Simulation summary

cubic SrVO₃ | PW91 | average DOS within approximately ±0.2 eV of the Fermi level 0.341 states/eV per atom